Simulation summary

Ag solute at the Σ5 (210)[001] STGB in bcc Mo, solute coverage 1.13 atoms/nm² / GGA-PBEsol (remark: the same calculation in r2SCAN missed its lab check) / segregation energy at the most favorable segregation site, referenced to the lowest-energy bulk Mo site (negative means segregation is favorable): -1.08 eV